First-principles data

Crystal, Case, Theory, Remark, Result
"layered hexagonal AlN alloyed with Ca and Ta (4.17% and 2.08% of the cation sublattice, respectively), flat layers imposed", "0 GPa, Al45Ca2TaN48 quasirandom supercell, single configuration", r2SCAN+rVV10, -, mean Bader charge on Al atoms 2.52 e; mean Bader charge on Ca atoms 1.38 e; mean Bader charge on Ta atoms 2.58 e; mean Bader charge on N atoms -2.48 e
wurtzite AlN with Ca on 16.7% of the cation sites and Hf on 16.7% of the cation sites, "(0001) film at -1% biaxial strain, one quasi-random Al32Ca8Hf8N48 cell", r2SCAN+rVV10, -, mean Bader charge on Al atoms 2.49 e; mean Bader charge on Ca atoms 1.43 e; mean Bader charge on Hf atoms 2.29 e; mean Bader charge on N atoms -2.28 e
yttrium-doped wurtzite AlN (8.33% of cation sites) with dopants only in alternate basal planes, unstrained Al44Y4N48 supercell, r2SCAN+rVV10, -, mean Bader charge on Al atoms 2.50 e; mean Bader charge on Y atoms 1.97 e; mean Bader charge on N atoms -2.45 e
"AlN, layered hexagonal, buckling suppressed by constraint, Er dopant on 33.3% of cation sites", "0 GPa, Al32Er16N48 quasirandom supercell, single configuration", r2SCAN+rVV10, -, mean Bader charge on Al atoms 2.49 e; mean Bader charge on Er atoms 1.89 e; mean Bader charge on N atoms -2.29 e
"wurtzite AlN with La on 8.33% of the cation sites, with the dopants filling adjacent basal planes in turn", "stress-free, Al44La4N48 cell", r2SCAN+rVV10, -, mean Bader charge on Al atoms 2.49 e; mean Bader charge on La atoms 1.74 e; mean Bader charge on N atoms -2.43 e
wurtzite Al0.75Sc0.25N:Be (6.25% of cation sites) with compensating N vacancies (2.08% of N sites), "0 GPa, Al33Sc12Be3N47 quasirandom supercell, single configuration", r2SCAN+rVV10, -, mean Bader charge on Al atoms 2.49 e; mean Bader charge on Sc atoms 1.89 e; mean Bader charge on Be atoms 1.73 e; mean Bader charge on N atoms -2.34 e
rock salt AlN with Mg on 8.33% of the cation sites and Si on 8.33% of the cation sites, "stress-free, one quasi-random Al40Mg4Si4N48 cell", r2SCAN+rVV10, -, mean Bader charge on Al atoms 2.54 e; mean Bader charge on Si atoms 3.15 e; mean Bader charge on Mg atoms 1.71 e; mean Bader charge on N atoms -2.52 e
non-polar Pbcn phase of HfO2 with 6.25% of the cations replaced by Al and 1.56% of the O sites vacant for charge compensation, "on a (111) polar-phase template at +2% epitaxial strain, in its own energetically favored orientation, one Hf30Al2O63 quasirandom configuration", r2SCAN+rVV10, -, mean Bader charge on Al atoms 2.59 e; mean Bader charge on Hf atoms 2.73 e; mean Bader charge on O atoms -1.38 e
"wurtzite AlN with In on 16.7% of the cation sites, with the dopants confined to every second basal plane", "stress-free, Al40In8N48 cell", r2SCAN+rVV10, -, mean Bader charge on Al atoms 2.50 e; mean Bader charge on In atoms 1.55 e; mean Bader charge on N atoms -2.34 e
wurtzite AlN with Si on 2.08% of the cation sites and C on 2.08% of the anion sites, "0 GPa, Al47SiCN47 quasirandom supercell, single configuration", r2SCAN+rVV10, -, mean Bader charge on Al atoms 2.50 e; mean Bader charge on Si atoms 3.08 e; mean Bader charge on N atoms -2.50 e; mean Bader charge on C atoms -3.05 e
layered hexagonal (held flat) Al0.75Sc0.25N with Y on 16.7% of the cation sites, "clamped to the wurtzite phase's (0001) plane at -1% biaxial strain, one quasi-random Al28Sc12Y8N48 cell", r2SCAN+rVV10, -, mean Bader charge on Al atoms 2.50 e; mean Bader charge on Y atoms 1.94 e; mean Bader charge on Sc atoms 1.85 e; mean Bader charge on N atoms -2.24 e
wurtzite AlN with 33.3% In on the cation sublattice, "(0001) film, in-plane biaxial strain +3%, a single quasi-random Al32In16N48 configuration", r2SCAN+rVV10, -, mean Bader charge on Al atoms 2.49 e; mean Bader charge on In atoms 1.55 e; mean Bader charge on N atoms -2.17 e
"indium-doped zinc blende AlN, 33.3 at.% on the cation sublattice", "0 GPa, Al32In16N48 quasirandom supercell, single configuration", r2SCAN+rVV10, -, mean Bader charge on Al atoms 2.49 e; mean Bader charge on In atoms 1.52 e; mean Bader charge on N atoms -2.17 e
"polar orthorhombic (Pca21) Hf0.5Zr0.5O2 with Al on 6.25% of the cation sites, Ga on 6.25% of the cation sites and compensating vacancies on 3.12% of the O sites", "stress-free, one quasi-random Hf14Zr14Al2Ga2O62 cell", r2SCAN+rVV10, the polar phase is strongly distorted, mean Bader charge on Al atoms 2.59 e; mean Bader charge on Hf atoms 2.72 e; mean Bader charge on Zr atoms 2.68 e; mean Bader charge on Ga atoms 2.01 e; mean Bader charge on O atoms -1.37 e
wurtzite AlN with 16.7% La on the cation sublattice, "(0001) film, in-plane biaxial strain -2%, a single quasi-random Al40La8N48 configuration", r2SCAN+rVV10, -, mean Bader charge on Al atoms 2.49 e; mean Bader charge on La atoms 1.79 e; mean Bader charge on N atoms -2.37 e
"Al0.75Sc0.25N, layered hexagonal, buckling suppressed by constraint, Y dopant on 4.17% of cation sites", "0 GPa, Al34Sc12Y2N48 quasirandom supercell, single configuration", r2SCAN+rVV10, -, mean Bader charge on Al atoms 2.51 e; mean Bader charge on Sc atoms 1.88 e; mean Bader charge on Y atoms 1.96 e; mean Bader charge on N atoms -2.33 e
"layered hexagonal AlN alloyed with Mg and Ti (8.33% and 8.33% of the cation sublattice, respectively), flat layers imposed", "0 GPa, Al40Mg4Ti4N48 quasirandom supercell, single configuration", r2SCAN+rVV10, -, mean Bader charge on Al atoms 2.52 e; mean Bader charge on Mg atoms 1.71 e; mean Bader charge on Ti atoms 2.07 e; mean Bader charge on N atoms -2.42 e
"ZB Al0.67Sc0.33N:Zn (Zn on 18.8% of cation sites, compensating V_N on 6.25% of N sites)", "0 GPa, Al23Sc16Zn9N45 quasirandom supercell, single configuration", r2SCAN+rVV10, -, mean Bader charge on Al atoms 2.47 e; mean Bader charge on Sc atoms 1.86 e; mean Bader charge on Zn atoms 0.98 e; mean Bader charge on N atoms -2.12 e
wurtzite AlN with Li on 16.7% of the cation sites and V on 16.7% of the cation sites, "stress-free, one quasi-random Al32Li8V8N48 cell", r2SCAN+rVV10, -, mean Bader charge on Al atoms 2.50 e; mean Bader charge on Li atoms 0.88 e; mean Bader charge on V atoms 1.96 e; mean Bader charge on N atoms -2.14 e
wurtzite AlN with Mg on 6.25% of the cation sites and W on 2.08% of the cation sites, "stress-free, one quasi-random Al44Mg3WN48 cell", r2SCAN+rVV10, -, mean Bader charge on Al atoms 2.50 e; mean Bader charge on Mg atoms 1.69 e; mean Bader charge on W atoms 2.52 e; mean Bader charge on N atoms -2.45 e
"ZB Al0.67Sc0.33N:Ca,O (2.08% of cations replaced by Ca, 2.08% of anions by O)", "0 GPa, Al31Sc16CaN47O quasirandom supercell, single configuration", r2SCAN+rVV10, -, mean Bader charge on Al atoms 2.48 e; mean Bader charge on Sc atoms 1.87 e; mean Bader charge on Ca atoms 1.43 e; mean Bader charge on N atoms -2.27 e; mean Bader charge on O atoms -1.54 e
"vacancy-compensated Zn-substituted B1-Al0.67Sc0.33N (dopant cation fraction 12.5%, 4.17% of N sites empty)", "0 GPa, Al26Sc16Zn6N46 quasirandom supercell, single configuration", r2SCAN+rVV10, -, mean Bader charge on Al atoms 2.51 e; mean Bader charge on Sc atoms 1.89 e; mean Bader charge on Zn atoms 1.08 e; mean Bader charge on N atoms -2.22 e
"HfO2 with the monoclinic P21/c structure, Al acceptors on 6.25% of the cation sublattice, O-site vacancies (1.56%) providing charge compensation", "0 GPa, Hf30Al2O63 quasirandom supercell, single configuration", r2SCAN+rVV10, -, mean Bader charge on Al atoms 2.59 e; mean Bader charge on Hf atoms 2.72 e; mean Bader charge on O atoms -1.38 e
wurtzite-structure AlN containing 16.7 at.% magnesium and 16.7 at.% zirconium relative to total cations, "(0001) film, in-plane biaxial strain +1%, a single quasi-random Al32Mg8Zr8N48 configuration", r2SCAN+rVV10, -, mean Bader charge on Al atoms 2.49 e; mean Bader charge on Mg atoms 1.70 e; mean Bader charge on Zr atoms 2.29 e; mean Bader charge on N atoms -2.33 e